Calculated properties

the Σ17 (530)[001] symmetric tilt grain boundary in C11b WSi2 by r²SCAN + Landauer transport (remark: this method missed its lab check on pure metals' clean boundaries; sensitive to the cell, as the crystal has few channels; may not be converged) → areal resistance 8.55 fΩ m², average probability of electron reflection 53.0 %, G/A (Landauer) 0.06194 ×10¹⁵ S/m²
electron-induced dipolar dissociation of gaseous SiCl₃(O₂CH) into Cl⁻ and SiCl₂(O₂CH)⁺ by CCSD(T)//ωB97X-D3(BJ) (remark: not checked against measurements) → E_th (thermochemical, 0 K) 7.91 eV
a-Al₂O₃ with an OH site density of 7.2 sites/nm², reaction OctPO3H2 → C8H18O3P* + H* (by O-H scission; OctPO3H2 = octylphosphonic acid), 2.22 nm² surface unit cell by rev-vdW-DF2//r²SCAN+rVV10 (remark: not checked against measurements; one patch of a glass that a learned potential made; other bonds change too; the slab has a lower form) → reaction energy from the separated reactants to the adsorbed products, with the surface annealed -2.49 eV
surface reaction CCHCH(O)CH₂CC* + O* ⟶ CCCH₂CH(O)CC* + OH* on the W(110) slab by optB88-vdW//rev-vdW-DF2 (remark: the same calculation in rev-vdW-DF2 missed its lab check) → reaction barrier referenced to the separately adsorbed reactants 2.02 eV
a-InGaO (In:Ga = 1:1), O atom (bonded to 4 In; 3.72 Å from the defect) (the higher in shift of 2 such) at interstitial H (charge -1; as a hydroxyl; nearest metals In at 2.7 Å, In at 2.7 Å, Ga at 2.9 Å, In at 3.0 Å and In at 3.0 Å) by r²SCAN (remark: not checked against measurements; a learned potential made the glass; metals trap two of the electrons, and in HSE06 such forms are almost never as stable as charge +1; without the cell's charged background, about 0.2 eV higher per unit of positive charge; with the core hole its sign may differ) → initial-state O 1s core-level binding energy shift relative to the O average in the defect-free film 0.14 eV, initial-state oxygen 1s core-electron binding energy minus that of the same atom without the defect 0.06 eV
diamond-cubic germanium, nearest-neighbor N_Ge–V_Ge pair, at the measured lattice, charge -3, atom: N with 3 Ge at 1.95 to 1.96 Å, part of the defect by r²SCAN ΔSCF (remark: such values missed their lab check; one k-point can split like atoms by about 0.3 eV; less sure, as charge may have moved towards the hole) → N 1s binding energy minus that of nitrogen substituting for germanium in charge state -1 0.00 eV, final-state screening term in ΔE_B(N 1s) relative to N_Ge(q = -1) 0.08 eV
amorphous HfO2, reaction Hf-O + NH3 → Hf-NH2 + H-O of one molecule with one Hf-O bond, at one 3.55 Å bond picked for a low transition state, with the attacked Hf bonded to 6 O, and the leaving O to 3 Hf at angles of 85°, 95° and 126° to the bond by PBE0-D3(BJ) on r²SCAN+rVV10 geometries (remark: not checked against measurements; a learned potential made the glass; other bonds change too; the search is unsure in glasses with a metal; counted from a lower form of the glass) → E(pre-reaction complex) − E(empty glass) − E(free molecule) 0.27 eV
gas-phase dissociative ionization e⁻ + SiH2F(NsBu2) → SiHF(NsBu2)⁺ + H + 2 e⁻ by PBE0-D3(BJ)//ωB97X-D3(BJ) (remark: not checked against measurements) → E_th (thermochemical, 0 K) 9.94 eV